## ordered TaNiGe0.5Si0.5 in Pmc21, substitutional arsenic on the silicon site, 1/4 substitution
r²SCAN+SOC results
DOS near EF (about ±0.4 eV): 0.518 states/eV per atom

## PtSi2Ti2 in P4/mbm
GAM results
DOS near EF (about ±0.4 eV): 0.582 states/eV per atom

## Cu3Au-type Ir3V, substitutional manganese on the vanadium site, 1/8 substitution
hybrid DFT (HSE06) results
DOS near EF (about ±0.4 eV): 0.391 states/eV per atom
spin polarization near the Fermi level: 19.15 %
net spin magnetic moment per cell: 4.518 Bohr magnetons
max. atomic spin moment ms: 4.121 Bohr magnetons

## Nb3Mo4 in R-3
r²SCAN+SOC results
DOS near EF (about ±0.4 eV): 0.596 states/eV per atom

## ordered Ta0.5Nb0.5C in P31m
hybrid DFT (HSE06) results
DOS near EF (about ±0.4 eV): 0.335 states/eV per atom

## Sc3O in R-3c, La substituting for Sc, 1 in 24
DFT (r2SCAN) results
DOS near EF (about ±0.4 eV): 1.012 states/eV per atom

## Cu6ScSi2 in P4/mmm
DFT (PBEsol) results
DOS near EF (about ±0.4 eV): 0.346 states/eV per atom

## Fe4GaSc in F-43m, substitutional manganese on the iron site, 1/16 substitution
hybrid DFT (HSE06) results
DOS near EF (about ±0.4 eV): 0.407 states/eV per atom
spin polarization near the Fermi level: -15.95 %
net spin magnetic moment per cell: 42.64 Bohr magnetons
max. atomic spin moment ms: 3.731 Bohr magnetons